MnCo2Al [Fm-3m], Zn substituting for Co, 1 in 16 by HISS -> electronic density of states near the Fermi level (within about 0.4 eV) 0.329 states/eV per atom, spin polarisation of the electronic states near the Fermi level -27.33 %, net spin magnetic moment per cell 46.73 Bohr magnetons, largest single-site spin moment (m$_{max}$) 3.702 Bohr magnetons
Nb4CrN5 [I4/m], (001) surface, 8.6 Å film by PBEsol -> magnetic moment per atom 0.25 Bohr magnetons per atom